* bare Mo(110), ordered monolayer of the thiol C18H38S (R-SH → RS* + ½ H2, R = octadecyl), 4.77 molecules per nm², 1 per cell: optB88-vdW on rev-vdW-DF2 geometries (remark: not checked against measurements; noisy by about 0.05 eV) work function of the surface without the monolayer 4.85 eV